DFT results

| Crystal | Case | Theory | Remark | Result |
|---|---|---|---|---|
| a-InGaO (In:Ga = 1:1) | O atom (neighbours Ga at 1.88 Å (which has 4 O), Ga at 2.05 Å (5 O), In at 2.27 Å (6 O), In at 2.44 Å (6 O); 3.56 Å from the defect) at interstitial H (charge -1; as H on metal; nearest metals In at 1.9 Å, In at 2.0 Å, Ga at 2.6 Å, In at 2.9 Å and Ga at 3.4 Å) | HSE06 on r2SCAN geometries | such values missed their lab check; a learned potential made the glass; usually not the lowest form at this charge; includes a lasting rearrangement of the glass; the sign means little, as η is near 1 | quadrupole coupling C_Q of ¹⁷O -3.89 MHz; field-gradient asymmetry η 0.92 |
| amorphous InGaZnO4 of low density (4.75 g/cm³) | O atom (bonded to 1 In and 2 Ga at 1.86 to 2.23 Å), defect-free, quenched sample 2 | LAK on r2SCAN geometries | such values missed their lab check; a learned potential made the glass | quadrupole coupling C_Q of ¹⁷O 3.86 MHz |
| amorphous oxide with a metal composition of In:Ga:Zn = 2:1:3 | O atom (bonded to 2 In and 2 Zn; to 1 In and 3 Zn without the defect; 2.97 Å from the defect) at an O vacancy holding one H (charge -1; as H on metal; the missing O was bonded to 1 In and 2 Zn; nearest metals Zn at 1.9 Å, Zn at 2.2 Å, In at 2.4 Å, In at 2.8 Å and Zn at 3.1 Å) | r²SCAN | such values missed their lab check; a learned potential made the glass; it may ionize in a larger cell; metals trap two of the electrons, and in HSE06 such forms are almost never as stable as charge +1; the sign means little, as η is near 1 | quadrupole coupling C_Q of ¹⁷O -1.73 MHz; field-gradient asymmetry η 0.95 |
| amorphous oxide with a metal composition of In:Ga:Zn = 3:1:1 | O atom (bonded to 2 In and 1 Ga at 1.81 to 2.17 Å), defect-free, melt-quenched sample 4 | HSE06 on r2SCAN geometries | such values missed their lab check; a learned potential made the glass; the sign means little, as η is near 1 | quadrupole coupling C_Q of ¹⁷O 4.00 MHz |
| a-InGaO (In:Ga = 3:1) | O atom (bonded to 2 In and 1 Ga at 1.84 to 2.17 Å), defect-free, melt-quenched sample 1 | r2SCAN with semicore states | such values missed their lab check; a learned potential made the glass | quadrupole coupling C_Q of ¹⁷O 5.01 MHz |
| amorphous In-Ga-Zn oxide (In:Ga:Zn = 1:3:2) | O atom (bonded to 1 In, 1 Ga and 1 Zn at 1.81 to 2.17 Å), defect-free, quenched sample 7 | r2SCAN with semicore states | such values missed their lab check; a learned potential made the glass | quadrupole coupling C_Q of ¹⁷O 4.70 MHz |
| amorphous In-Ga-Zn oxide (In:Ga:Zn = 5:1:6) | O atom (bonded to 1 In and 3 Zn; 3.64 Å from the defect) at interstitial H (charge +1; as a hydroxyl; nearest metals Zn at 2.6 Å, Zn at 2.6 Å, In at 2.6 Å, Zn at 2.8 Å and Zn at 2.8 Å) | LAK on r2SCAN geometries | such values missed their lab check; a learned potential made the glass; includes a lasting rearrangement of the glass | quadrupole coupling C_Q of ¹⁷O -2.39 MHz |
| amorphous oxide with a metal composition of In:Ga:Zn = 2:1:1 | O atom (bonded to 2 In and 2 Zn; 3.42 Å from the defect) at interstitial H (charge -1; as a hydroxyl; nearest metals Zn at 2.5 Å, Ga at 2.8 Å, In at 2.8 Å, In at 3.0 Å and In at 3.0 Å) | r²SCAN | such values missed their lab check; a learned potential made the glass; it may ionize in a larger cell; metals trap two of the electrons, and in HSE06 such forms are almost never as stable as charge +1 | quadrupole coupling C_Q of ¹⁷O -1.41 MHz; field-gradient asymmetry η 0.67 |